Relaxed structures from a DFT study of these cases:
- N on Si's site with added H near the interface of HfO2 on Si(001)
- N on Si's site near the interface of HfO2 on Si(001)

They can include metastable forms and reference structures, such as a clean host or a free molecule. Learned potentials proposed many of the starting structures, and made any amorphous part.

A periodic cell (H4Hf39NO90Si103, charge -1), relaxed in r2SCAN:
237
Lattice="10.8885 0 0 0 10.8885 0 -0.3885 -0.5417 31.6355" pbc="T T T"
O 1.305 9.307 0.163
O 1.171 4.107 0.283
Si 7.622 8.355 0.4
Si 0.153 10.457 0.401
Si 5.34 10.682 0.428
Si 2.399 3.049 0.553
Si 5.813 4.948 0.736
Si 10.858 5.161 0.658
Si 2.371 8.188 0.708
Si 7.423 3.148 0.756
Si 1.224 1.288 1.694
Si 9.309 9.46 1.703
Si 6.508 1.305 1.858
Si 9.284 4.005 1.936
Si 3.954 4.083 1.95
Si 6.673 6.77 1.915
Si 3.907 9.477 1.892
Si 1.117 6.717 1.991
Si 7.986 -0.049 3.132
Si 2.531 -0.013 3.201
Si 10.704 2.578 3.163
Si 10.601 8.126 3.223
Si 5.191 2.626 3.308
Si 2.559 5.415 3.301
Si 8.026 5.442 3.318
Si 5.256 8.099 3.25
Si 1.131 9.498 4.548
Si 9.326 1.281 4.564
Si 1.16 3.99 4.564
Si 6.6 4.033 4.602
Si 6.637 9.488 4.559
Si 3.852 1.282 4.667
Si 3.883 6.782 4.653
Si 9.352 6.779 4.685
Si 7.972 2.659 5.943
Si 5.266 -0.08 5.972
Si 10.669 -0.059 5.952
Si 2.494 2.667 5.986
Si 5.235 5.386 5.984
Si 10.721 5.372 5.972
Si 2.489 8.144 5.958
Si 7.951 8.139 5.984
Si 1.124 1.313 7.328
Si 6.614 1.304 7.342
Si 9.323 4.024 7.318
Si 1.169 6.753 7.349
Si 6.589 6.765 7.332
Si 3.876 9.461 7.336
Si 9.318 9.484 7.346
Si 3.864 4.027 7.353
Si 2.513 -0.035 8.662
Si 7.977 -0.05 8.73
Si 5.232 2.66 8.708
Si 10.669 2.676 8.703
Si 2.516 5.39 8.733
Si 7.952 5.395 8.668
Si 5.211 8.078 8.719
Si 10.67 8.112 8.702
Si 6.614 4.034 10.049
Si 1.176 9.489 10.028
Si 3.845 1.297 10.069
Si 9.344 1.331 10.1
Si 1.13 4.033 10.091
Si 3.894 6.691 10.136
Si 9.306 6.733 10.056
Si 6.56 9.475 10.053
Si -0.129 -0.025 11.433
Si 5.241 -0.016 11.425
Si 7.925 2.67 11.428
Si 2.512 8.13 11.394
Si 7.899 8.07 11.389
Si 2.485 2.665 11.458
Si 5.231 5.264 11.52
Si 10.654 5.399 11.46
Si 9.271 9.515 12.623
Si 6.338 1.58 12.772
Si 9.281 4.034 12.829
Si 6.56 6.701 12.819
Si 1.141 6.819 12.767
Si 3.863 9.472 12.767
Si 1.209 1.331 12.925
Si 3.796 3.932 12.946
Si 7.836 0.109 13.719
Si 10.623 8.219 14.021
Si 2.518 5.474 14.143
Si 5.158 8.059 14.139
Si 10.678 2.74 14.244
Si 7.875 5.343 14.231
Si 2.757 0.043 14.263
Si 4.444 2.678 14.898
Si 6.56 9.657 15.095
N 4.049 0.908 15.175
Si 9.07 1.323 15.279
Si 1.141 9.536 15.445
Si 9.314 6.827 15.457
Si 6.369 4.036 15.626
Si 1.158 4.202 15.578
Si 3.846 6.769 15.7
Si 5.127 0.116 16.345
Si 7.975 8.465 16.427
Si 10.261 -0.216 16.506
Si 7.412 2.273 16.699
Si 0.215 5.983 16.741
Si 1.898 7.697 16.691
Si 2.976 3.255 16.82
O 6.121 1.257 17.031
Si 5.137 5.312 17.227
O 9.123 9.548 17.182
O 6.799 7.883 17.357
O 4.321 10.262 17.55
O 3.955 4.234 17.838
O 10.559 0.489 17.973
H 8.041 2.632 17.992
O 2.429 2.282 18.061
H 2.064 8.085 18.113
O -0.042 5.519 18.275
O 5.841 5.825 18.628
Hf 6.048 7.98 19.197
Hf 1.051 1.453 19.313
Hf 9.289 10.222 19.274
O 3.947 7.929 19.547
O 7.855 8.889 19.456
Hf 3.677 10.063 19.479
O 1.661 10.353 19.457
O 10.604 2.86 19.72
O 8.087 0.852 19.845
O 4.304 1.119 19.949
O 8.583 6.154 19.883
O 6 3.035 20.011
Hf 10.133 4.865 19.975
Hf 3.964 3.225 20.115
O 10.215 8.743 20.27
O 5.583 9.815 20.255
O 2.514 4.613 20.471
Hf 6.875 4.966 20.475
O 8.526 3.754 20.632
O 10.526 0.4 20.727
Hf 6.237 0.94 20.706
O 6.587 7.159 20.916
O 2.1 2.043 20.965
O 4.852 5.096 21.058
Hf 3.345 6.652 21.107
Hf 8.501 7.871 21.216
Hf 9.246 1.991 21.334
Hf 0.914 9.607 21.405
O 0.385 5.28 21.544
O 2.962 10.105 21.51
O 1.55 7.655 21.572
O 7.622 9.831 21.905
O 7.344 1.915 22.159
O 4.081 2.887 22.193
Hf 1.706 3.806 22.242
O 4.407 7.75 22.293
O 9.178 6.304 22.44
O -0.192 2.817 22.518
O 6.937 4.892 22.521
O 5.285 0.394 22.558
Hf 3.254 0.852 22.634
O 10.169 8.708 22.799
Hf 5.762 9.072 22.795
O 3.074 5.463 22.919
Hf 0.203 6.76 22.997
O 1.092 -0.279 23.234
Hf 5.03 4.515 23.199
O 7.485 7.954 23.348
O 9.259 0.763 23.379
O 2.082 2.226 23.61
Hf 8.66 9.754 23.724
Hf 0.258 1.475 24.045
Hf 7.87 5.983 24.028
Hf 6.829 1.488 24.075
O 0.909 5.035 24.058
O 1.67 7.723 24.336
O 3.367 -0.287 24.416
O 5.983 3.223 24.405
O 6.697 10.369 24.434
O 5.754 5.981 24.507
O 5.044 8.56 24.74
O 9.982 6.646 24.848
Hf 2.658 5.992 24.941
O 3.683 4.228 25.065
O 8.594 4.394 25.218
Hf 1.704 9.583 25.222
O 0.301 2.85 25.513
O 5.157 1.315 25.583
O 8.873 9.587 25.709
O 0.777 0.401 25.763
O 8.026 1.506 25.752
Hf 10.567 4.792 25.763
O 7.698 6.972 25.893
Hf 4.823 10.258 25.868
Hf 5.729 7.226 26.111
Hf 4.431 2.99 26.37
O 3.707 6.827 26.486
O 1.462 5.651 26.55
Hf 9.46 7.749 26.574
O 0.381 8.72 26.704
O 3.09 9.494 26.751
Hf 7.85 3.266 26.853
O 5.985 4.163 26.9
O 6.256 9.166 27.05
Hf 8.048 -0.167 27.318
Hf 0.529 1.812 27.334
O 2.565 2.672 27.327
O 9.831 3.366 27.349
O 9.953 5.976 27.522
O 9.864 0.482 27.841
O 4.549 0.292 27.933
O 7.145 1.667 28.022
Hf 2.397 6.65 28.125
O 6.15 6.7 28.131
O 8.949 8.886 28.217
O 1.478 0.209 28.534
O 7.873 4.292 28.746
O 3.732 5.255 28.662
Hf -0.03 9.711 28.684
O 4.781 2.918 28.785
Hf 3.157 9.919 28.784
Hf 5.903 4.852 28.899
Hf 10.155 4.604 29.022
O 1.67 8.449 28.981
O 0.587 2.952 29.076
O 6.972 -0.484 29.196
Hf 2.563 3.589 29.152
O 1.264 5.342 29.191
O 4.375 8.39 29.214
Hf 6.363 8.448 29.191
Hf 5.68 1.134 29.28
O 7.482 7.331 30.508
O 10.24 10.237 30.51
O 4.433 -0.073 30.627
O 2.789 2.419 30.759
O 5.374 4.837 30.809
H 7.238 2.266 30.906
O 9.795 5.099 30.907
H 2.639 6.964 31.191
O 6.066 8.985 31.58

A periodic cell (H4Hf39NO90Si103, net moment 1 μB), relaxed in r2SCAN:
237
Lattice="10.8885 0 0 0 10.8885 0 -0.3885 -0.5417 31.6355" pbc="T T T"
O 1.305 9.313 0.164
O 1.171 4.108 0.283
Si 7.626 8.357 0.403
Si 0.152 10.462 0.399
Si 5.341 10.681 0.425
Si 2.398 3.05 0.55
Si 5.813 4.95 0.739
Si 10.857 5.162 0.653
Si 2.371 8.191 0.7
Si 7.423 3.152 0.751
Si 1.223 1.291 1.691
Si 9.31 9.464 1.701
Si 6.508 1.308 1.849
Si 9.283 4.008 1.931
Si 3.953 4.085 1.947
Si 6.673 6.773 1.914
Si 3.905 9.479 1.885
Si 1.116 6.72 1.982
Si 7.985 -0.043 3.123
Si 2.53 -0.01 3.193
Si 10.702 2.582 3.155
Si 5.254 8.102 3.243
Si 10.602 8.129 3.214
Si 5.191 2.627 3.298
Si 2.557 5.419 3.292
Si 8.026 5.445 3.312
Si 1.13 9.5 4.537
Si 6.635 9.494 4.546
Si 9.322 1.286 4.553
Si 1.157 3.996 4.552
Si 6.597 4.036 4.59
Si 3.879 6.786 4.642
Si 3.851 1.285 4.655
Si 9.352 6.784 4.675
Si 10.664 -0.056 5.935
Si 7.969 2.665 5.93
Si 2.484 8.146 5.946
Si 5.263 -0.078 5.959
Si 2.494 2.673 5.968
Si 5.232 5.389 5.968
Si 10.721 5.378 5.96
Si 7.95 8.147 5.966
Si 1.124 1.316 7.3
Si 6.61 1.308 7.324
Si 3.859 4.034 7.336
Si 9.321 4.031 7.301
Si 1.166 6.758 7.339
Si 6.59 6.771 7.307
Si 3.872 9.462 7.32
Si 9.317 9.487 7.331
Si 2.499 -0.038 8.637
Si 7.956 5.413 8.644
Si 7.972 -0.044 8.711
Si 5.228 2.664 8.685
Si 10.678 2.685 8.673
Si 2.513 5.395 8.72
Si 5.206 8.072 8.696
Si 10.665 8.117 8.69
Si 3.816 1.313 10.031
Si 6.598 4.064 10.009
Si 9.3 6.745 10.047
Si 1.166 9.496 10.016
Si 6.566 9.463 10.024
Si 9.363 1.327 10.061
Si 1.121 4.042 10.074
Si 3.888 6.697 10.122
Si 7.988 2.749 11.345
Si 5.171 -0.061 11.358
Si -0.134 -0.019 11.43
Si 2.464 2.664 11.438
Si 2.504 8.134 11.38
Si 7.89 8.073 11.39
Si 5.229 5.273 11.507
Si 10.655 5.411 11.45
Si 6.525 1.417 12.537
Si 9.296 9.491 12.62
Si 9.29 4.057 12.836
Si 6.556 6.698 12.817
Si 1.161 6.806 12.758
Si 3.846 9.46 12.774
Si 1.205 1.333 12.919
Si 3.811 3.897 12.914
Si 7.881 0.069 13.78
Si 10.645 8.2 14.033
Si 2.543 5.456 14.145
Si 5.155 8.053 14.134
Si 10.674 2.741 14.236
Si 7.859 5.339 14.239
Si 2.755 0.052 14.259
Si 4.337 2.706 14.969
N 4.069 0.925 15.142
Si 6.538 9.648 15.111
Si 9.079 1.343 15.309
Si 9.301 6.829 15.461
Si 1.146 9.541 15.454
Si 6.347 4.011 15.628
Si 1.124 4.232 15.558
Si 3.845 6.771 15.701
Si 5.11 0.122 16.345
Si 7.968 8.465 16.439
Si 10.261 -0.218 16.522
Si 7.398 2.268 16.723
Si 1.898 7.701 16.697
Si 2.887 3.298 16.842
Si 0.2 6 16.753
O 6.112 1.248 17.037
Si 5.109 5.304 17.232
O 9.12 9.545 17.177
O 6.788 7.869 17.351
O 4.26 10.273 17.51
O 3.903 4.247 17.822
O 10.553 0.482 17.982
O 2.365 2.255 17.999
H 8.021 2.64 18.014
H 2.082 8.072 18.119
O -0.036 5.507 18.275
O 5.828 5.803 18.62
Hf 6.054 7.972 19.205
Hf 1.05 1.447 19.333
Hf 9.295 10.213 19.29
O 7.874 8.863 19.45
Hf 3.679 10.065 19.468
O 1.656 10.345 19.451
O 3.954 7.927 19.55
O 10.602 2.854 19.72
O 8.095 0.842 19.85
O 4.308 1.123 19.927
O 8.584 6.137 19.881
O 6.018 3.029 20.012
Hf 10.134 4.856 19.986
Hf 3.988 3.223 20.183
O 5.611 9.833 20.155
O 10.22 8.734 20.287
O 2.529 4.614 20.488
Hf 6.886 4.953 20.492
O 10.534 0.395 20.733
Hf 6.238 0.921 20.702
O 8.536 3.746 20.658
O 6.589 7.142 20.915
O 2.116 2.052 20.966
O 4.865 5.084 21.081
Hf 3.356 6.651 21.123
Hf 8.498 7.864 21.226
Hf 9.246 1.978 21.352
Hf 0.927 9.6 21.407
O 0.389 5.281 21.547
O 2.976 10.099 21.492
O 1.563 7.65 21.58
O 7.613 9.817 21.909
O 7.341 1.895 22.168
O 4.119 2.859 22.221
Hf 1.702 3.811 22.257
O 4.417 7.759 22.3
O 9.185 6.306 22.441
O 5.283 0.352 22.544
O -0.185 2.816 22.521
O 6.95 4.883 22.535
Hf 3.25 0.823 22.659
O 10.187 8.715 22.817
O 3.088 5.459 22.93
Hf 5.765 9.064 22.855
Hf 0.21 6.761 23.006
O 1.129 -0.264 23.219
Hf 5.045 4.511 23.226
O 9.28 0.754 23.369
O 7.498 7.95 23.361
O 2.091 2.229 23.612
Hf 8.67 9.752 23.729
Hf 0.27 1.473 24.05
Hf 7.883 5.978 24.038
Hf 6.825 1.486 24.087
O 0.917 5.033 24.06
O 1.679 7.718 24.342
O 3.382 -0.311 24.424
O 6.009 3.229 24.436
O 5.765 5.982 24.516
O 6.701 10.366 24.455
O 5.052 8.55 24.769
O 9.989 6.642 24.852
Hf 2.667 5.988 24.952
O 3.696 4.226 25.075
O 8.606 4.391 25.22
Hf 1.713 9.571 25.24
O 0.314 2.846 25.517
O 5.145 1.312 25.576
O 8.039 1.504 25.744
O 8.885 9.582 25.709
O 0.782 0.392 25.76
Hf -0.312 4.786 25.768
O 7.708 6.964 25.905
Hf 4.831 10.255 25.894
Hf 5.741 7.211 26.135
Hf 4.439 2.987 26.384
O 3.713 6.823 26.496
O 1.468 5.647 26.556
Hf 9.468 7.744 26.582
O 0.393 8.712 26.714
Hf 7.853 3.265 26.849
O 3.095 9.49 26.764
O 5.99 4.171 26.909
O 6.268 9.159 27.062
Hf 8.058 -0.172 27.319
Hf 0.536 1.808 27.338
O 2.572 2.669 27.332
O 9.834 3.359 27.348
O 9.959 5.969 27.525
O 9.871 0.478 27.841
O 4.556 0.287 27.937
O 7.141 1.661 28.006
Hf 2.401 6.647 28.136
O 6.161 6.697 28.147
O 8.956 8.884 28.22
O 1.483 0.207 28.537
O 7.88 4.282 28.749
O 3.737 5.251 28.668
Hf -0.024 9.709 28.691
O 4.789 2.916 28.788
Hf 3.162 9.917 28.801
Hf 5.911 4.848 28.906
Hf 10.155 4.596 29.023
O 1.677 8.449 28.994
O 0.59 2.948 29.078
O 6.983 -0.482 29.203
Hf 2.566 3.588 29.155
O 1.267 5.338 29.196
O 4.384 8.389 29.221
Hf 6.372 8.45 29.2
Hf 5.69 1.133 29.281
O 7.493 7.332 30.515
O 10.237 10.244 30.511
O 4.433 -0.074 30.626
O 2.793 2.416 30.762
O 5.372 4.839 30.814
H 7.241 2.275 30.902
O 9.792 5.099 30.906
H 2.64 6.967 31.185
O 6.069 8.986 31.583

A periodic cell (H4Hf39NO90Si103, charge +1), relaxed in r2SCAN:
237
Lattice="10.8885 0 0 0 10.8885 0 -0.3885 -0.5417 31.6355" pbc="T T T"
O 1.3 9.319 0.167
O 1.163 4.112 0.291
Si 7.625 8.365 0.408
Si 0.146 10.468 0.396
Si 5.34 10.689 0.424
Si 2.392 3.056 0.55
Si 10.85 5.169 0.649
Si 5.807 4.956 0.739
Si 2.366 8.195 0.697
Si 7.418 3.159 0.753
Si 1.216 1.297 1.687
Si 9.306 9.473 1.703
Si 6.499 1.318 1.852
Si 9.275 4.016 1.929
Si 3.946 4.093 1.946
Si 6.666 6.78 1.914
Si 3.9 9.486 1.88
Si 1.109 6.728 1.978
Si 7.978 -0.035 3.119
Si 10.694 2.589 3.149
Si 2.524 -0.004 3.187
Si 5.245 8.109 3.238
Si 10.595 8.136 3.211
Si 5.182 2.635 3.298
Si 2.549 5.426 3.288
Si 8.018 5.451 3.309
Si 9.313 1.296 4.546
Si 1.147 4.003 4.544
Si 1.123 9.508 4.53
Si 6.625 9.503 4.538
Si 6.588 4.046 4.587
Si 3.87 6.794 4.636
Si 3.839 1.292 4.652
Si 9.344 6.791 4.668
Si 10.655 -0.047 5.925
Si 7.961 2.673 5.923
Si 2.473 8.152 5.939
Si 5.252 -0.071 5.952
Si 2.481 2.682 5.963
Si 5.22 5.4 5.963
Si 10.712 5.386 5.953
Si 7.939 8.155 5.956
Si 1.107 1.322 7.294
Si 6.601 1.315 7.311
Si 3.848 4.043 7.326
Si 9.309 4.042 7.291
Si 1.157 6.764 7.332
Si 6.582 6.784 7.299
Si 3.859 9.47 7.31
Si 9.311 9.491 7.317
Si 2.481 -0.033 8.627
Si 7.948 5.428 8.634
Si 7.963 -0.039 8.697
Si 5.219 2.669 8.67
Si 10.663 2.701 8.669
Si 2.502 5.401 8.713
Si 5.187 8.08 8.689
Si 10.655 8.125 8.684
Si 3.796 1.329 10.008
Si 6.576 4.083 9.984
Si 9.294 6.753 10.041
Si 1.152 9.502 10.009
Si 6.576 9.457 10.007
Si 9.357 1.314 10.051
Si 1.111 4.049 10.067
Si 3.877 6.702 10.114
Si 5.116 -0.082 11.333
Si 7.999 2.809 11.324
Si -0.14 -0.012 11.437
Si 2.449 2.667 11.431
Si 10.65 5.42 11.446
Si 2.49 8.136 11.372
Si 7.881 8.074 11.397
Si 5.223 5.285 11.499
Si 6.682 1.254 12.358
Si 9.311 9.47 12.617
Si 9.302 4.071 12.85
Si 6.555 6.692 12.818
Si 1.163 6.801 12.753
Si 3.832 9.441 12.783
Si 1.206 1.332 12.919
Si 3.819 3.887 12.889
Si 7.903 0.046 13.829
Si 2.55 5.451 14.147
Si 5.153 8.041 14.134
Si 10.656 8.19 14.053
Si 10.681 2.741 14.235
Si 7.856 5.34 14.247
Si 2.756 0.052 14.258
Si 4.327 2.706 14.967
N 4.086 0.921 15.112
Si 6.526 9.63 15.124
Si 9.093 1.358 15.326
Si 9.302 6.823 15.471
Si 1.155 9.541 15.463
Si 6.346 4.003 15.623
Si 1.122 4.236 15.551
Si 3.847 6.764 15.7
Si 5.1 0.121 16.345
Si 10.266 -0.223 16.532
Si 7.97 8.458 16.45
Si 7.393 2.266 16.736
Si 1.904 7.695 16.703
Si 2.87 3.292 16.838
Si 0.203 5.996 16.762
O 6.108 1.243 17.029
Si 5.102 5.294 17.236
O 9.121 9.542 17.17
O 6.778 7.86 17.341
O 4.23 10.276 17.486
O 3.891 4.239 17.8
O 10.551 0.478 17.985
O 2.341 2.227 17.957
H 8.016 2.634 18.027
H 2.098 8.058 18.124
O -0.027 5.495 18.275
O 5.823 5.789 18.614
Hf 6.061 7.964 19.211
Hf 1.059 1.444 19.343
Hf 9.303 10.207 19.3
O 7.89 8.844 19.438
O 1.658 10.338 19.442
O 3.962 7.924 19.549
Hf 3.683 10.064 19.468
O 10.607 2.85 19.715
O 8.104 0.837 19.851
O 4.319 1.122 19.915
O 8.587 6.123 19.874
O 6.035 3.023 20.011
Hf 10.139 4.847 19.997
O 5.631 9.837 20.103
Hf 4.009 3.216 20.225
O 10.228 8.726 20.292
O 2.545 4.609 20.494
Hf 6.899 4.941 20.506
O 10.544 0.39 20.733
Hf 6.246 0.906 20.703
O 8.549 3.739 20.677
O 6.596 7.131 20.915
O 2.132 2.055 20.964
O 4.88 5.074 21.096
Hf 3.366 6.645 21.132
Hf 8.503 7.859 21.23
Hf 9.252 1.966 21.366
Hf 0.937 9.593 21.408
O 0.399 5.279 21.547
O 2.985 10.094 21.481
O 1.575 7.644 21.583
O 7.617 9.807 21.903
O 7.344 1.881 22.173
O 4.149 2.837 22.24
Hf 1.704 3.811 22.265
O 4.427 7.762 22.302
O 9.194 6.302 22.437
O 5.286 0.322 22.535
O -0.176 2.813 22.521
O 6.963 4.873 22.545
Hf 3.254 0.803 22.674
O 10.2 8.715 22.82
O 3.101 5.453 22.935
Hf 5.773 9.054 22.882
Hf 0.218 6.759 23.01
O 1.15 -0.262 23.211
Hf 5.059 4.505 23.244
O 9.298 0.747 23.36
O 7.513 7.946 23.365
O 2.102 2.227 23.611
Hf 8.681 9.75 23.729
Hf 7.895 5.976 24.043
Hf 0.282 1.469 24.052
Hf 6.826 1.483 24.095
O 0.924 5.028 24.059
O 1.685 7.712 24.345
O 3.392 -0.329 24.427
O 6.032 3.233 24.46
O 5.775 5.982 24.518
O 6.71 10.363 24.463
O 5.06 8.543 24.782
O 9.995 6.639 24.851
Hf 2.674 5.983 24.957
O 3.706 4.22 25.079
O 8.615 4.388 25.218
Hf 1.719 9.56 25.252
O 0.324 2.841 25.519
O 5.139 1.308 25.565
O 8.05 1.5 25.738
O 8.899 9.577 25.708
O 0.788 0.384 25.759
Hf -0.305 4.779 25.77
O 7.715 6.959 25.909
Hf 4.837 10.251 25.905
Hf 5.748 7.202 26.145
Hf 4.444 2.982 26.392
O 3.717 6.819 26.501
O 1.473 5.64 26.557
Hf 9.474 7.738 26.585
O 0.402 8.703 26.724
Hf 7.853 3.266 26.842
O 3.101 9.484 26.771
O 5.99 4.178 26.914
O 6.277 9.156 27.066
Hf 8.066 -0.174 27.315
Hf 0.54 1.804 27.341
O 2.576 2.667 27.335
O 9.835 3.353 27.346
O 9.964 5.962 27.523
O 9.876 0.473 27.841
O 4.559 0.288 27.935
O 7.138 1.659 27.992
Hf 2.398 6.644 28.136
O 6.168 6.697 28.156
O 8.96 8.88 28.221
O 1.486 0.204 28.541
O 7.882 4.277 28.749
O 3.737 5.253 28.673
Hf -0.019 9.705 28.693
O 4.792 2.916 28.792
Hf 3.167 9.916 28.807
Hf 5.915 4.847 28.909
Hf 10.153 4.591 29.021
O 1.686 8.448 29.003
O 0.591 2.945 29.078
O 6.992 -0.477 29.205
Hf 2.567 3.589 29.154
O 1.266 5.336 29.199
O 4.401 8.401 29.233
Hf 6.386 8.454 29.2
Hf 5.696 1.133 29.276
O 7.498 7.338 30.524
O 10.23 10.248 30.511
O 4.435 -0.064 30.63
O 2.791 2.421 30.767
O 5.368 4.843 30.818
H 7.24 2.279 30.907
O 9.785 5.103 30.904
H 2.637 6.968 31.186
O 6.074 8.997 31.595

A periodic cell (H5Hf39NO90Si103, charge +2), relaxed in r2SCAN:
238
Lattice="10.8885 0 0 0 10.8885 0 -0.3885 -0.5417 31.6355" pbc="T T T"
O 1.288 9.315 0.166
O 1.165 4.11 0.287
Si 7.623 8.355 0.416
Si 0.143 10.471 0.406
Si 5.333 10.675 0.429
Si 2.393 3.054 0.555
Si 10.855 5.168 0.658
Si 2.357 8.193 0.696
Si 7.41 3.156 0.753
Si 5.8 4.953 0.751
Si 1.215 1.297 1.691
Si 9.3 9.472 1.704
Si 6.492 1.312 1.846
Si 9.273 4.012 1.924
Si 6.661 6.776 1.921
Si 3.89 9.48 1.883
Si 3.939 4.092 1.954
Si 1.107 6.727 1.985
Si 7.97 -0.036 3.116
Si 10.689 2.587 3.147
Si 2.519 -0.005 3.187
Si 5.238 8.106 3.239
Si 10.589 8.135 3.21
Si 5.176 2.63 3.296
Si 2.544 5.426 3.292
Si 8.015 5.446 3.308
Si 9.306 1.295 4.54
Si 1.139 4.003 4.541
Si 1.117 9.506 4.526
Si 6.618 9.503 4.533
Si 3.833 1.289 4.649
Si 6.583 4.042 4.583
Si 3.864 6.793 4.636
Si 9.338 6.788 4.665
Si 5.246 -0.072 5.946
Si 10.647 -0.048 5.918
Si 7.954 2.671 5.917
Si 10.706 5.385 5.948
Si 2.466 8.153 5.934
Si 7.931 8.155 5.947
Si 2.473 2.681 5.956
Si 5.215 5.397 5.957
Si 1.098 1.321 7.285
Si 6.593 1.314 7.303
Si 3.84 4.041 7.316
Si 9.301 4.042 7.282
Si 1.149 6.764 7.323
Si 6.575 6.784 7.289
Si 3.852 9.471 7.301
Si 9.303 9.49 7.306
Si 2.474 -0.032 8.614
Si 7.941 5.43 8.623
Si 7.955 -0.039 8.684
Si 5.211 2.67 8.66
Si 10.653 2.701 8.658
Si 2.495 5.4 8.699
Si 5.179 8.081 8.678
Si 10.645 8.124 8.672
Si 3.788 1.329 9.994
Si 9.345 1.314 10.036
Si 6.569 4.085 9.969
Si 9.286 6.753 10.03
Si 1.144 9.502 9.991
Si 6.572 9.455 9.993
Si 1.1 4.052 10.051
Si 3.87 6.701 10.096
Si 5.113 -0.079 11.315
Si 7.989 2.813 11.311
Si 2.475 8.13 11.349
Si 10.737 -0.014 11.416
Si 2.439 2.672 11.411
Si 10.639 5.418 11.433
Si 7.875 8.074 11.386
Si 5.216 5.291 11.479
Si 6.667 1.266 12.345
Si 9.309 9.469 12.603
Si 1.153 6.8 12.735
Si 3.824 9.433 12.747
Si 9.29 4.073 12.838
Si 6.548 6.689 12.805
Si 1.177 1.347 12.89
Si 3.802 3.905 12.861
Si 7.91 0.06 13.801
Si 10.641 8.177 14.036
Si 2.533 5.454 14.131
Si 5.131 8.032 14.109
Si 2.736 0.061 14.184
Si 10.665 2.748 14.23
Si 7.845 5.338 14.239
Si 4.306 2.742 14.929
N 4.082 0.942 15.03
Si 6.542 9.609 15.068
Si 9.081 1.36 15.326
Si 1.133 9.546 15.434
Si 1.112 4.238 15.545
Si 9.289 6.82 15.47
Si 6.331 4.001 15.614
Si 3.838 6.752 15.686
Si 5.139 0.169 16.192
Si 7.963 8.462 16.443
Si 10.255 -0.217 16.532
Si 7.375 2.263 16.731
Si 1.889 7.682 16.68
Si 2.856 3.285 16.828
Si 0.182 5.985 16.768
H 3.273 10.062 16.915
O 6.075 1.225 17.016
Si 5.087 5.281 17.234
O 9.107 9.546 17.162
O 6.743 7.884 17.31
O 4.103 10.334 17.351
O 3.876 4.227 17.791
O 2.331 2.194 17.924
O 10.558 0.456 17.991
H 7.968 2.609 18.04
H 2.125 8.076 18.091
O -0.028 5.491 18.284
O 5.817 5.778 18.606
Hf 6.087 7.943 19.198
Hf 1.074 1.433 19.348
Hf 9.313 10.182 19.305
O 7.937 8.776 19.423
O 1.683 10.324 19.42
O 3.983 7.932 19.581
O 10.62 2.834 19.717
Hf 3.678 10.032 19.653
O 5.706 9.894 19.848
O 8.133 0.818 19.858
O 4.305 1.102 19.949
O 8.589 6.091 19.891
O 6.045 2.991 20.024
Hf 10.148 4.827 20.01
Hf 4.02 3.199 20.273
O 10.238 8.711 20.319
O 2.56 4.598 20.521
Hf 6.912 4.92 20.527
O 10.566 0.37 20.735
Hf 6.265 0.896 20.696
O 8.561 3.713 20.695
O 6.599 7.115 20.918
O 2.14 2.047 20.978
O 4.896 5.051 21.118
Hf 3.38 6.625 21.165
Hf 8.498 7.838 21.244
Hf 9.265 1.944 21.38
Hf 0.908 9.575 21.442
O 2.986 10.048 21.523
O 0.405 5.268 21.561
O 1.59 7.633 21.595
O 7.61 9.774 21.895
O 7.354 1.845 22.189
O 4.178 2.807 22.275
Hf 1.705 3.807 22.289
O 4.442 7.776 22.309
O 5.273 0.234 22.474
O -0.164 2.801 22.532
O 9.212 6.304 22.457
O 6.986 4.865 22.561
Hf 3.26 0.798 22.722
O 10.238 8.726 22.846
O 3.123 5.45 22.955
Hf 0.236 6.749 23.031
Hf 5.786 9.036 22.96
O 1.18 -0.24 23.211
Hf 5.083 4.498 23.276
O 9.312 0.737 23.369
O 7.539 7.94 23.392
O 2.116 2.232 23.636
Hf 8.694 9.74 23.742
Hf 0.292 1.469 24.078
Hf 6.883 1.492 24.14
O 0.944 5.023 24.074
Hf 7.918 5.964 24.069
O 1.71 7.71 24.359
O 3.417 -0.32 24.451
O 6.069 3.236 24.48
O 5.797 5.988 24.529
O 6.727 10.375 24.47
O 5.071 8.544 24.828
O 10.017 6.637 24.868
Hf 2.696 5.982 24.986
O 3.737 4.221 25.1
O 8.64 4.386 25.242
Hf 1.734 9.55 25.288
O 0.345 2.842 25.538
O 5.179 1.311 25.59
O 8.911 9.575 25.715
O 0.807 0.382 25.771
O 8.103 1.51 25.757
Hf -0.28 4.781 25.796
O 7.738 6.953 25.929
Hf 4.851 10.259 25.951
Hf 5.774 7.194 26.179
Hf 4.472 2.984 26.424
O 3.74 6.824 26.517
O 1.498 5.646 26.581
Hf 9.496 7.737 26.605
O 0.421 8.705 26.732
O 3.112 9.492 26.795
Hf 7.881 3.273 26.88
O 6.018 4.187 26.932
O 6.294 9.154 27.087
Hf 8.091 -0.181 27.34
Hf 0.564 1.806 27.363
O 2.602 2.666 27.352
O 9.865 3.363 27.368
O 9.986 5.967 27.543
O 9.897 0.478 27.856
O 4.576 0.284 27.959
O 7.152 1.65 27.999
Hf 2.441 6.657 28.168
O 6.193 6.697 28.178
O 8.984 8.888 28.232
O 1.503 0.209 28.558
O 3.768 5.248 28.676
Hf -0.003 9.711 28.722
O 4.82 2.913 28.802
O 7.904 4.27 28.772
Hf 3.178 9.924 28.846
Hf 5.94 4.848 28.934
Hf 10.192 4.6 29.045
O 1.692 8.458 29.022
O 0.621 2.95 29.093
O 7.006 -0.483 29.226
Hf 2.595 3.592 29.172
O 1.299 5.344 29.219
O 4.382 8.365 29.217
Hf 6.374 8.452 29.228
Hf 5.721 1.132 29.3
O 7.497 7.328 30.531
O 10.23 10.266 30.522
O 4.427 -0.092 30.623
O 2.808 2.416 30.779
O 5.361 4.844 30.83
H 7.225 2.28 30.902
O 9.797 5.118 30.914
H 2.63 6.967 31.186
O 6.061 8.98 31.588
